Calculations on the (110) surface of CuCoAl2 (P4/mmm) (8.0 Å film) with DFT-LDA yield a mean density of states in a window of roughly ±0.2 eV centred on EF of 0.534 states/eV per atom.